the dissociation of adsorbed SiHCl into adsorbed SiH and Cl on Si/Ti-terminated C54 TiSi2(131) (a < b < c setting) was studied in rev-vdW-DF2 (remark: this method missed its lab check; the saddle has no imaginary mode on a rigid slab), where its activation barrier from the adsorbed reactant equals 0.00 eV.